First-principles data

formula & symmetry & system & theory & remark & change in relaxed ideal work of fracture per Ge atom (energy at the new surface minus that in the bulk, negative if embrittling) [eV] & relative change in relaxed cleavage energy compared with the pristine crystal [%] \\
\hline
cobalt & P6$_3$/mmc & cleavage along a (0001) plane doped with Ge at Co sites, germanium sheet concentration 4.78/nm², equivalent to 1 in every 4 primitive planar cells, neutral supercell, split at an interlayer distance of 1.98 Å & PBEsol & this method missed its lab check & -1.08 & -16.3 \\